Calculated properties

- gas-phase dissociative ionization e⁻ + GeH2(NMe2)2 → GeH2(NMe2) + NMe2⁺ (rearranged) + 2 e⁻: PBE0-D3(BJ)//ωB97X-D3(BJ) (remark: not checked against measurements) thermochemical onset at 0 K 8.71 eV
- gas-phase dissociative electron attachment e⁻ + ZrF4(NCMe) → ZrF3(NCMe) + F⁻, NCMe: acetonitrile: ωB97M-V//ωB97X-D3(BJ) (remark: not checked against measurements) thermochemical onset at 0 K 3.04 eV
- gas-phase dissociative electron attachment e⁻ + LaH(NMe2)2 → LaH(NMe2) + NMe2⁻: B2GP-PLYP-D3(BJ)//ωB97X-D3(BJ) (remark: not checked against measurements) thermochemical onset at 0 K 3.14 eV
- gas-phase ion-pair formation e⁻ + TiH(iPr)3 → TiH(iPr)2⁺ + iPr⁻ + e⁻: B2GP-PLYP-D3(BJ)//ωB97X-D3(BJ) (remark: not checked against measurements) thermochemical onset at 0 K 8.27 eV
- gas-phase dissociative electron attachment e⁻ + IrCp(vtms) → Ir(vtms)⁻ + Cp, vtms: vinyltrimethylsilane: PBE0-D3(BJ)//ωB97X-D3(BJ) (remark: not checked against measurements) thermochemical onset at 0 K 3.41 eV
- gas-phase dissociative electron attachment e⁻ + Mn(OH)(Me-amd) → Mn(Me-amd)⁻ + OH, Me-amd: N,N'-dimethylacetamidinato: PBE0-D3(BJ)//ωB97X-D3(BJ) (remark: not checked against measurements) thermochemical onset at 0 K 4.08 eV
- the gas-phase dissociative ionization e⁻ + TaCl4(hfac) → TaCl4 + hfac⁺ (rearranged) + 2 e⁻, hfac: hexafluoroacetylacetonato: PBE0-D3(BJ)//ωB97X-D3(BJ) (remark: not checked against measurements) thermochemical onset at 0 K 14.20 eV
- gas-phase dissociative ionization e⁻ + Ni(allyl)(hfac) → Ni(allyl)⁺ + hfac + 2 e⁻, hfac: hexafluoroacetylacetonato: ωB97M-V//ωB97X-D3(BJ) (remark: not checked against measurements) thermochemical onset at 0 K 11.56 eV
- gas-phase ion-pair formation e⁻ + NbF5(NHMe2) → NbF5⁻ + HNMe2⁺ + e⁻: r2SCAN-D4//ωB97X-D3(BJ) (remark: not checked against measurements) thermochemical onset at 0 K 7.75 eV
- the gas-phase ion-pair formation e⁻ + ZrF4(NH3) → ZrF4⁻ + NH3⁺ + e⁻: CCSD(T)//ωB97X-D3(BJ) (remark: not checked against measurements) thermochemical onset at 0 K 10.56 eV
- the gas-phase dissociative electron attachment e⁻ + MgCp(OSiMe3) → MgCp⁻ + OSiMe3: PBE0-D3(BJ)//ωB97X-D3(BJ) (remark: not checked against measurements) thermochemical onset at 0 K 3.85 eV
- gas-phase dissociative ionization e⁻ + NbCl5(PMe3) → NbCl5 + PMe3⁺ + 2 e⁻: ωB97M-V//ωB97X-D3(BJ) (remark: not checked against measurements) thermochemical onset at 0 K 9.11 eV
- dipolar dissociation (DD) channel e⁻ + CrOCl4 → Cl⁻ + [CrOCl3]⁺ + e⁻ (gas phase): CCSD(T)//ωB97X-D3(BJ) (remark: not checked against measurements; some of this molecule's thresholds have a large triples correction) thermochemical onset at 0 K 6.65 eV
- gas-phase dissociative electron attachment e⁻ + SeCl(NEt2) → SeCl + NEt2⁻: B2GP-PLYP-D3(BJ)//ωB97X-D3(BJ) (remark: not checked against measurements) thermochemical onset at 0 K 1.69 eV
- gas-phase dissociative electron attachment e⁻ + AsMe2(NEtMe) → AsMe2⁻ + NEtMe: PBE0-D3(BJ)//ωB97X-D3(BJ) (remark: not checked against measurements) thermochemical onset at 0 K 1.70 eV
- gas-phase dissociative ionization e⁻ + SeMe(OtBu) → Se(OtBu) + CH3⁺ + 2 e⁻: CCSD(T)//ωB97X-D3(BJ) (remark: not checked against measurements) thermochemical onset at 0 K 12.32 eV